{"compound": "AuNi₉In₂ intermetallic", "space_group": "Cmmm, orthorhombic", "system": "at 6 GPa", "method": "DFT-r2SCAN", "calculated energy gap [eV]": 0.0}
{"compound": "Ba₂SrTi₃O₉ (barium strontium titanium oxide)", "space_group": "P-3m1, trigonal", "system": "uniaxial strain ∥ [11-20]: -3%, transverse dimensions constant", "method": "DFT-PBE", "remark": "doubtful", "harmonic mean of the directional hole effective masses [m0]": 1.146}